{"formula": "Al8Cu4AgIr3", "sg": "Cm, no. 8", "case": "biaxially strained by -0.5% in the (100) plane", "xc": "PET-OMAD-S (machine-learned potential)", "energy relative to the unstrained structure [meV atom⁻¹]": 0.581, "mean biaxial stress (tension positive) [GPa]": -1.257}
{"formula": "Ni4PtPd2Fe", "sg": "P4mm, no. 99", "case": "ε_[001] = +1.5%, uniaxial", "xc": "MACE-MPA-0 (machine-learned potential)", "energy relative to the unstrained structure [meV atom⁻¹]": 1.229, "uniaxial stress σ (positive in tension) [GPa]": 2.079}
{"formula": "K2TaNbO6", "sg": "P4/mmm", "case": "+1.2% shear strain between [100] and [001]", "xc": "r²SCAN+rVV10", "energy relative to the unstrained structure [meV atom⁻¹]": 0.577, "shear stress component [GPa]": 1.219}
{"formula": "ordered Sn0.125Si0.875C", "sg": "R3m, no. 160", "case": "shear strain of +2.4% between the [0001] and [1-100] directions", "xc": "SevenNet-0+D3(BJ) (machine-learned potential)", "energy relative to the unstrained structure [meV atom⁻¹]": 1.926, "shear stress component [GPa]": 2.343}
{"formula": "Os4Al13", "sg": "C2/m, no. 12", "case": "ε_[100] = +1.5%, uniaxial", "xc": "PET-OMat-S (machine-learned potential)", "energy relative to the unstrained structure [meV atom⁻¹]": 2.025, "uniaxial stress σ (positive in tension) [GPa]": 2.727}
{"formula": "Au3Fe3O8", "sg": "R32, no. 155", "case": "biaxially strained by -1% in the (0001) plane", "xc": "CHGNet 0.3.0 (machine-learned potential)", "energy relative to the unstrained structure [meV atom⁻¹]": 0.637, "mean biaxial stress (tension positive) [GPa]": -0.766}
{"formula": "Sc2Ge2Te5", "sg": "P-3m1", "case": "+2.4% biaxial strain in the (0001) plane", "xc": "LDA", "energy relative to the unstrained structure [meV atom⁻¹]": 8.861, "mean biaxial stress (tension positive) [GPa]": 2.110}
{"formula": "cubic ZrBaO3", "case": "biaxially strained by -1% in the (111) plane", "xc": "MACE-MPA-0 (machine-learned potential)", "energy relative to the unstrained structure [meV atom⁻¹]": 2.654, "mean biaxial stress (tension positive) [GPa]": -2.786}